First-principles data

- HfTe2 (space group P63mc): rVV10 (remark: without LO-TO splitting) highest zone-center phonon 175 cm⁻¹
- LiSr2AsO (space group P4/mmm): SCAN (remark: doubtful: the gap is so narrow that the bands may be inverted) electron effective mass 0.20 electron masses
- SnHgS2 (space group P3m1), +1.5% uniaxial strain along [11-20], other dimensions held: r2SCAN+SOC (remark: doubtful: it relaxed to a cell whose proportions differ from the given one's by over 8%) computed smallest direct gap 0.912 eV
- Rb5CuO2Te (space group P4/mmm): SevenNet-l3i5 (machine-learned potential) volume 34 Å³ per atom